Computed values

Compound  Symmetry  Case  Functional  Remark  Result
AlSCl  P2_1/m, #11  neutral H at an interstitial site (H_{i}), 48-atom simulation cell, with respect to the elemental phases  rVV10  -  ΔE_f 1.9 eV
Pb2Sn2SeTe3  R-3m  (10-10) surface, 6.4 Å film  DFT (LDA)  -  conduction band minimum below the vacuum level 4.5 eV
Ti2Te (1 0 0)  I4/mmm, #139  t_film = 8.7 Å  mBEEF  -  average DOS within approximately ±0.2 eV of the Fermi level 0.923 states/eV per atom
NiY2F8  C2/m, #12  neutral Xe at an interstitial site (Xe_{i}), cell size N_atoms = 33  hybrid DFT (HSE06)  -  maximum host-atom displacement Δr_max 2.346 Å
Rh2Pd7  P-31m  -  PET-MAD-S 1.6 (machine-learned potential)  -  E_form 0.0 eV atom⁻¹
PbGe3O8  P2, #3  -  DFT (PBEsol)  -  bulk elastic modulus 202 GPa
Nb2Cu  P4/nmm  (100) surface, 8.1 Å film  N12  doubtful: it includes the strain energy of another functional's geometry  surface energy γ 2.4 J/m2
Al3Ag3Co  R3m, #160  neutral vacant Ag site (Va_{Ag}) (site 1 of 3), 28-atom simulation cell, with respect to the elemental phases  DFT (PBEsol)  doubtful: the cells may differ in a second way, such as a distortion that only some of them made, so their differences needn't come from the stated change  ΔE_f 0.8 eV